DFT results

HfZrTi$_{2}$Si$_{4}$ (Pmmm, orthorhombic) | r2SCAN meta-GGA (remark: doubtful: it includes the strain energy of another functional's geometry) | formation energy -0.5 eV/atom
VFeZn$_{12}$ (Cmmm, orthorhombic) | DFT (PBE) | unit cell dimension a 6.695 angstrom | b 8.135 angstrom | cell length c 8.007 angstrom
CoAu$_{2}$Cu$_{3}$ (P2/m, monoclinic), +1% biaxial strain in the (001) plane | DFT (PBE) | unit cell dimension a 4.658 angstrom | b 2.753 angstrom | cell length c 6.693 angstrom | ρ$_{calc}$ 12.63 g/cm³ | mean nearest-neighbour distance 2.616 angstrom | shortest Cu nearest-neighbour distance 2.577 angstrom
RuAl$_{2}$ (I4/mmm, tetragonal) | PET-OMat-S (machine-learned potential) | bulk modulus 167 GPa